With r2SCAN, we obtain for an Ag substitutional on Sn in Sr3Sn2O7 (space group Cmcm, #63) (1 in 8) a net spin moment of the cell of 1 μB and a largest spin moment on one atom of 0.349 μB.